BaSrSnTiO6 (space group Pmm2) was studied in SevenNet-l3i5 (machine-learned potential), where its formation energy per atom equals -2.65 eV per atom.
LiAuIn2Se4 (space group I-4) was studied in MACE-MPA-0+D3(BJ) (machine-learned potential), where its formation energy per atom equals -0.57 eV per atom.
Within LAK, MgPb2Sn3S6 (space group P4/mmm) (remark: doubtful: it includes the strain energy of another functional's geometry) is found to have a formation energy per atom of -0.66 eV per atom.
HfSn3S8 (space group P-4m2) was studied in LDA (remark: doubtful: it includes the strain energy of another functional's geometry), where its formation energy per atom equals -0.66 eV per atom.